{"formula": "amorphous SiO2 with 4.1 Si-CH3 per nm²", "case": "band of the rock of CH3 bonded to Si (mixed with the motion of the slab's own bonds; the higher in wavenumber of 2 such; 10 modes per cell), lateral cell size 1.5 nm²", "xc": "r2SCAN+rVV10", "remark": "one small patch, and a learned potential made the glass; less sure, as it couples to atoms that were held", "portion of the band attributable to the stated motion [%]": 70}